Calculated properties

- gas-phase dissociation Hf(MeCp)Me⁺ → Hf(MeCp)⁺ + CH3: ωB97M-V//ωB97X-D3(BJ) (remark: not checked against measurements; a ground state's spin is unsure; spin-contaminated) dissociation energy at 0 K 3.04 eV
- the gas-phase dissociation Si(O)HMe⁻ → Si(O)Me + H⁻: ωB97M-V//ωB97X-D3(BJ) (remark: not checked against measurements) dissociation energy at 0 K 3.26 eV
- gas-phase dissociation CrCp⁺ → Cr⁺ + Cp: ωB97M-V//ωB97X-D3(BJ) (remark: not checked against measurements) dissociation energy at 0 K 3.01 eV
- the gas-phase dissociation Pt(PF3)4⁻ → Pt(PF3)3 + PF3⁻: ωB97M-V//ωB97X-D3(BJ) (remark: not checked against measurements) dissociation energy at 0 K 2.22 eV